DFT results

We ran EAM (force field) on TaAu₂Cu(110) surface (No. 123) (film 4.1 angstroms in thickness) and found that its E_surf is 1.22 J/m2.
When the (11-20) surface of Al4P3As (P3m1) (7.8 Å film) is calculated with MS-PBEl (remark: doubtful: it includes the strain energy of another functional's geometry), the E_surf is 0.78 J/m2.
When ordered In₀.₅Ga₁.₅NSb(010) surface (No. 8) (film 5.7 angstroms in thickness) is calculated with HSE06 (remark: doubtful: it includes the strain energy of another functional's geometry), the E_surf is 0.40 J/m2.
When Cu₂Ge(001) surface (No. 129) (film 11.9 angstroms in thickness) is calculated with WC (remark: doubtful: it includes the strain energy of another functional's geometry), the E_surf is 1.08 J/m2.
We ran PBEsol on Mg₃IrGa₃Ge₂(10-10) surface (No. 189) (film 17.7 angstroms in thickness) and found that its E_surf is 0.88 J/m2.
When BaAu₄As₂(010) surface (No. 12) (film 13.2 angstroms in thickness) is calculated with HSE06 (remark: doubtful: it includes the strain energy of another functional's geometry), the E_surf is 0.60 J/m2.
When BaMg₅Au₂(010) surface (No. 71) (film 12.4 angstroms in thickness) is calculated with PBEsol, the E_surf is 0.75 J/m2.
We ran HSE06 on the (10-11) surface of Mg2Rh3Ge2 (R-3m) (3.6 Å film) (remark: doubtful: it includes the strain energy of another functional's geometry) and found that its E_surf is 1.59 J/m2.
We ran HISS on KZnP(11-20) surface (No. 194) (film 8.1 angstroms in thickness) (remark: doubtful: it includes the strain energy of another functional's geometry) and found that its E_surf is 0.58 J/m2.
When CaLa₂Ni₄Ga₂(010) surface (No. 12) (film 8.3 angstroms in thickness) is calculated with BEEF-vdW (remark: doubtful: it includes the strain energy of another functional's geometry), the E_surf is 1.15 J/m2.
We ran MACE-MPA-0 (machine-learned potential) on Ti₂VMo₂(0001) surface (No. 166) (film 18.0 angstroms in thickness) and found that its E_surf is 2.33 J/m2.
We ran rev-vdW-DF2 on the (101) surface of SrGaAlS4 (P4/nbm) (9.2 Å film) (remark: doubtful: the cell isn't fully relaxed) and found that its E_surf is 0.81 J/m2.
When Zr₂PtGe(010) surface (No. 11) (film 5.9 angstroms in thickness) is calculated with r2SCAN+SOC, the E_surf is 1.89 J/m2.
We ran MACE-MPA-0 (machine-learned potential) on the (100) surface of Cd5S2Se3 (C2) (18.9 Å film) and found that its E_surf is 0.56 J/m2.
When Au₃Ag₂In₂(001) surface (No. 2) (film 19.8 angstroms in thickness) is calculated with PET-MAD-S 1.6 (machine-learned potential), the E_surf is 0.81 J/m2.
When the (010) surface of LiO3 (Imm2) (5.0 Å film) is calculated with PET-OMat-S (machine-learned potential), the E_surf is 0.25 J/m2.